When L12 Fe3Ga (biaxially strained by +1% in the (001) plane) is calculated with DFT-PBEsol, the magnetic moment is 1.71 μB/atom. When tetragonal La6MnZnN2 in I4/mmm, no. 139 (biaxially strained by -1.2% in the (110) plane) is calculated with DFT (r2SCAN), the magnetic moment is 0.22 μB/atom. We ran HSE06+D3(BJ) on CdI2-type VTe2 (biaxially strained by -4.5% in the (0001) plane) and found that its magnetic moment is 0.55 μB/atom. When cubic ZrIrCoAl in F-43m, no. 216 (biaxially strained by -1.2% in the (001) plane) is calculated with hybrid DFT (HSE06), the magnetic moment is 0.25 μB/atom. When orthorhombic CrNb2CN2 in Immm, no. 71 (biaxially strained by +3% in the (010) plane) is calculated with DFT (r2SCAN), the magnetic moment is 0.00 μB/atom. We ran SCAN+rVV10 on trigonal CsKBaMnBr6 in P3m1, no. 156 and found that its magnetic moment is 0.50 μB/atom. When tetragonal RhAu in I41/amd, no. 141 is calculated with r²SCAN+SOC, the magnetic moment is 0.53 μB/atom. When tetragonal ScZrCoZn in P4mm, no. 99 (+1.5% [001]/[100] shear strain) is calculated with DFT (LDA), the magnetic moment is 0.00 μB/atom. When orthorhombic Ag2FeSnS4 in Fmm2, no. 42 is calculated with DFT (r2SCAN), the magnetic moment is 0.00 μB/atom. When cubic Nd3InN in Pm-3m, no. 221 is calculated with DFT-PBEsol, the magnetic moment is 2.13 μB/atom. We ran PBEsol+U on cubic MnTiF6 in Fm-3m, no. 225 (uniaxial strain ε = +1% along [111]) and found that its magnetic moment is 0.62 μB/atom. When trigonal CaRuNiO6 in P312, no. 149 is calculated with DFT-PBEsol, the magnetic moment is 0.22 μB/atom.